DFT results

crystal; space group; method; remark; ΔEf [eV/atom]
Ca4Cu2SbAsBi2; Cm; GGA-PBEsol; -; -0.66
PtNiGeSi; Pmc21; OFR2; -; -0.45
Hg2MgSTe2; Cm; HSE; doubtful: it includes the strain energy of another functional's geometry; -0.55
Ge4S2Se5Te; P3m1; rVV10; -; -0.10